With DFT (r2SCAN), we obtain for an interstitial O2 molecule in amorphous Ga-Zn oxide (Ga:Zn = 5:1) (charge -2, as a peroxide ion, with O bonded to Ga at 1.86 Å, Ga at 2.19 Å, and O bonded to Ga at 2.07 Å, Ga at 2.20 Å) (remark: a learned potential made the glass) a O-O bond length of 1.477 Å, a highest harmonic wavenumber of the defect's atoms, with the host held of 890 cm-1 and a mean Bader charge of that O of -0.71 e.